Simulation summary

Crystal; Theory; Remark; Formation energy (against CH4(g), H2O(g) and H2(g)) [eV]
CC(O)CHCO on Ru(10-11); RPBE//rev-vdW-DF2; the same calculation in rev-vdW-DF2 missed its lab check; 6.17